Computed values

PBE0-D3(BJ) gives the gas-phase reaction Zr(NMe2)4(PMe3) → Zr(NMe2)4 + PMe3 (remark: not checked against measurements) a ΔH_diss(298 K) of the bond of 54.0 kJ/mol and a reaction entropy at 298 K and 1 bar of 177 J/(mol K).

DFT (r2SCAN) gives S diffusion along the Σ11 (113)[1-10] symmetric tilt grain boundary in fcc Rh (remark: this method missed its lab check) an energy of substitutional S above the most favourable S configuration there of 0.01 eV, an energy of the S_Rh–V_Rh pair relative to the most stable S state there of 0.73 eV and an energy difference between the S interstitial or interstitialcy and the most stable state of S there of 0.00 eV.

PBE0-D3(BJ) predicts that the gas-phase reaction CH3CH2CH2N(CH3)CH3 → CH3N(CH2)CH3 + C2H5 (remark: not checked against measurements) has a reaction enthalpy at 298 K of 317.4 kJ/mol and a reaction entropy at 298 K and 1 bar of 200 J/(mol K).

RPBE at r2SCAN's lattice predicts that the B-P pair (B_Si–P_Si) in alpha-quartz silicon dioxide in P3₂21 (charge +1, C1 symmetry, local vibrational mode: the highest of 2, in a phonon gap) (remark: its lab check passed, but had no case like this) has a harmonic vibrational frequency of 976 cm-1.